DFT results

Calculations on VSi2C3 [Cmc21] (on the lattice of MoSi2C3) with GGA-PBEsol yield a net magnetic moment μ of 0.15 μB per atom.
With LDA (VWN), we obtain for bunsenite (NiO) (remark: doubtful) a net magnetic moment μ of 0.17 μB per atom.
With LDA, we obtain for FeCoB2 [Amm2] a net magnetic moment μ of 0.19 μB per atom.
Calculations on ZrMnGe [I4/mmm] with LDA yield a net magnetic moment μ of 0.36 μB per atom.
Calculations on CuV2O6 [P-1] (+1% uniaxial strain along [001]) with GGA-PBEsol yield a net magnetic moment μ of 0.11 μB per atom.
Calculations on Co3Pd [P-6m2] (spins ferromagnetic) with r²SCAN yield a net magnetic moment μ of 1.46 μB per atom.
Calculations on Fe2Pd [P-3m1] with HSE12 yield a net magnetic moment μ of 2.30 μB per atom.
When unstrained Co2MnGa (cubic Heusler, Fm-3m) is measured, the saturation moment per atom is 1.01 μB. With PBEsol+SOC, we obtain for Heusler Co2MnGa (-0.8% uniaxial strain along [110]) a net magnetic moment μ of 1.02 μB per atom.
With LDA, we obtain for VMo2PtSe8 [P2/m] a net magnetic moment μ of 0.10 μB per atom.
Calculations on FeS2I [C2/m] (+4.5% biaxial strain in the (001) plane) with GAM yield a net magnetic moment μ of 0.00 μB per atom.
Calculations on Pt5NiSb [P4/mmm] with rSCAN yield a net magnetic moment μ of 0.00 μB per atom.
Calculations on MnZrF6 [R-3] with r²SCAN yield a net magnetic moment μ of 0.62 μB per atom.
With GGA-PBEsol, we obtain for Fe2PtNi5 [Cmmm] (+1.5% biaxial strain in the (001) plane, other dimensions held) a net magnetic moment μ of 1.19 μB per atom.
Calculations on CoRhCl6 [R-3] with LDA yield a net magnetic moment μ of 0.44 μB per atom.
Calculations on ScMnPb [Pnma] with AM05 yield a net magnetic moment μ of 0.00 μB per atom.
Calculations on HfPdMn [I4mm] with r²SCAN+rVV10 (remark: not the ground state) yield a net magnetic moment μ of 1.18 μB per atom.
Calculations on ZrTiMn2Co2 [P-4m2] with r²SCAN (remark: doubtful) yield a net magnetic moment μ of 0.83 μB per atom.
With LDA, we obtain for Mn3CoPd2 [P4/mmm] a net magnetic moment μ of 2.19 μB per atom.
Calculations on Mn3PtPd2 [P4/mmm] with GGA-PBEsol (remark: not the ground state) yield a net magnetic moment μ of 2.19 μB per atom.
With r²SCAN, we obtain for rutile VO2 [P42/mnm] (-3% uniaxial strain along [110]) a net magnetic moment μ of 0.33 μB per atom.
Calculations on Ba2FeNbO6 [P4/mmm] (P4/mmm order with 67% unlike pairs) with r²SCAN yield a net magnetic moment μ of 0.50 μB per atom.
Calculations on IrCo4Ni [P3m1] with r²SCAN yield a net magnetic moment μ of 1.43 μB per atom.
With GGA-PBEsol, we obtain for MnAl2 [P4/mmm] (spins 120° spiral) a net magnetic moment μ of 0.00 μB per atom.
With HISS, we obtain for MnFe3Ni12 [P4/mmm] a net magnetic moment μ of 1.47 μB per atom.
With r²SCAN, we obtain for Co4PtNi3 [C2/m] (-2.25% biaxial strain in the (100) plane) a net magnetic moment μ of 1.22 μB per atom.
Calculations on Li2MoF6 [P312] with r²SCAN yield a net magnetic moment μ of 0.22 μB per atom.
Calculations on FeGaO4 [I41md] (+0.8% biaxial strain in the (001) plane) with HSE yield a net magnetic moment μ of 0.00 μB per atom.
Calculations on Ta4NbFe [C2/m] with r²SCAN yield a net magnetic moment μ of 0.09 μB per atom.
Calculations on RuCo2IrRh2Al6 [Pmm2] (Pmm2 order with 17% unlike pairs) with HSE yield a net magnetic moment μ of 0.11 μB per atom.
Calculations on TiCr2NbO8 [C222] (at 6 GPa) with HSE yield a net magnetic moment μ of 0.42 μB per atom.
Experimentally, unstrained Fe3C (cementite, Pnma) has a saturation moment per atom of 1.2 μB (291 K, average per Fe atom at 18 C). Calculations on Fe3C [P6322] (-0.75% biaxial strain in the (0001) plane) with MS0 yield a net magnetic moment μ of 1.60 μB per atom.
With TASK, we obtain for CuGeF6 [P-31c] a net magnetic moment μ of 0.12 μB per atom.